DFT results

At the r2SCAN+rVV10 level, orthorhombic TeS (space group P2₁2₁2₁) shows a bulk over shear modulus of 1.93, a longitudinal sound speed of 2.01 km/s, a transverse sound speed of 1.11 km/s, a mean sound speed of 1.24 km/s, a Debye temperature of 116 K and a minimum lattice thermal conductivity of 0.23 W/(m K).

According to r2SCAN, tetragonal Sn₃Ir₄Sr₂Sb (space group P4̄m2) has a plasma frequency of 3.41 eV, a rms Fermi velocity of 4.56 ×10⁵ m/s, a resistivity times mean free path of 20.5 ×10⁻¹⁶ Ω m², a lowest plasma frequency of 1.95 eV, a highest plasma frequency of 3.95 eV and a resistivity times mean free path along best axis of 15.6 ×10⁻¹⁶ Ω m².

According to r2SCAN, skutterudite Sn3Ir2Se3 (space group R-3) has an energy above hull of 0.0 meV/atom, a cohesive energy of 4.48 eV/atom, a density of 8.85 g/cm³ and a formation energy with spin-orbit coupling of -0.518 eV/atom. When Sn3Ir2Se3 (R-3) is measured, the density is 9.054 g/cm³ (rhombohedral, calculated from X-ray cell).

According to r2SCAN, tetragonal PaRb₂F₆ (space group P4₂/mnm) has a magnetic moment of 0.11 μB/atom.

According to r2SCAN+rVV10 shifted to the HSE06 gap, C12H9ClN4O3 (space group Cc) has a refractive index at 589 nm (at 39° from c) of 1.78, a refractive index at 589 nm (at 33° from a) of 2.10 and a refractive index at 589 nm (along b) of 2.14.

According to r2SCAN, rhombohedral SnZn₃Sc₄ (space group R3̄m) has a reflectance (450 nm) of 46 %, a reflectance (550 nm) of 50 %, a reflectance (633 nm) of 53 % and a reflectance (650 nm) of 55 %.

According to r2SCAN, cubic Fe₄MoMg (space group F4̄3m) has a mean Bader basin volume (Mg) of 5.2 Å³, a mean Bader basin volume (Mo) of 18.8 Å³ and a mean Bader basin volume (Fe) of 13.9 Å³.

At the r2SCAN+rVV10 level, monoclinic C₉H₁₀O₃ (space group P2₁) shows an energy above hull of 180 meV/atom, a cohesive energy of 4.92 eV/atom and a density of 1.40 g/cm³.

At the r2SCAN+rVV10 level, CsTlPb2Cl6 (space group Amm2) shows an energy above hull of 53 meV/atom, a cohesive energy of 3.28 eV/atom, a density of 4.75 g/cm³ and a formation energy with spin-orbit coupling of -1.478 eV/atom.

According to r2SCAN, Rb2NbF7 (space group C2/c) has a volume of 17.1 Å³/atom.

At the r2SCAN+rVV10 level, hexagonal CuSr (space group P6₃/mmc) shows an elastic constant (C11) of 55.7 GPa, an elastic constant (C12) of 23.3 GPa, an elastic constant (C13) of 13.2 GPa, an elastic constant (C33) of 35.3 GPa and an elastic constant (C44) of 6.5 GPa.

At the r2SCAN+U shifted to the HSE06 gap level, Co2V2O7 (space group C2/m) shows a refractive index at long wavelengths of 2.30, an electronic permittivity of 5.31, a refractive index at 589 nm of 2.48, a birefringence at long wavelengths of 0.101, a birefringence at 589 nm of 0.112 and an onset of direct absorption at 1 per μm of 2.83 eV.